Simulation summary

compound  symmetry  case  method  remark  result
rhombohedral LaAlO3  R-3c  W on La's site  HSE06  -  luminescence band width at 300 K for capture of a hole by the defect with charge 0 0.63 eV
Al₃GaP₄  No. 215  O on the P site, an ordered alloy  HSE06  a charge may not be stable; this method missed its lab check on levels  luminescence band width at 300 K for capture of a hole by the defect with charge 0 0.42 eV
B3 AlSb  -  Re on the Al site  DD-RSH-CAM  -  luminescence band width at 300 K for capture of a hole by the defect with charge -1 0.25 eV
Al₇BN₈  No. 8  interstitial Ta, an ordered alloy  DD-RSH-CAM  a lower state may be missing; the guest may have taken a host atom's site; this method missed its lab check on levels  luminescence band width at 300 K for capture of a hole by the defect with charge +2 0.62 eV
tetragonal PbTiO3  P4mm  Pt on Pb's site  DD-RSH-CAM  -  emission FWHM at 300 K for electron capture in charge state +1 0.69 eV
CaF₂  No. 225  P on the F site  DD-RSH-CAM  -  luminescence band width at 300 K for capture of a hole by the defect with charge +1 1.03 eV
Zn₇MgSe₈  No. 216  Ni on the Zn site, an ordered alloy, on the 24g site with 4 Se neighbours at a mean 2.46 Å  HSE06  this method missed its lab check on levels  luminescence band width at 300 K for capture of a hole by the defect with charge -1 0.26 eV